Compound & Symmetry & System & Functional & Result \\
\hline
Ba₂CaZn₂As₂F₄ & I4/mmm & wavelength: 193 & HSE & n(193 nm, HSE06) 1.06; HSE06 birefringence at 193 nm 0.139 \\
MgGa4Al3 & P4/mmm & - & GGA-PBEsol & net magnetization 0.00 μB/atom \\